cubic GeSe (germanium selenide) (No. 216) was studied in SCAN, where its density of states within about 0.2 eV of the Fermi energy equals 0.146 states/eV per atom.

orthorhombic Si2GeO6 (No. 21) (+1% biaxial strain in the (100) plane) was studied in GLLB-SC, where its theoretical minimum direct band gap equals 7.903 eV.